{"formula": "NbOF", "sg": "P-1", "xc": "DFT (r2SCAN)", "average volume per atom [Å³ per atom]": 13.8}
{"formula": "MoPt3P5", "sg": "Pca2_1", "xc": "r2SCAN+rVV10", "average volume per atom [Å³ per atom]": 15.5}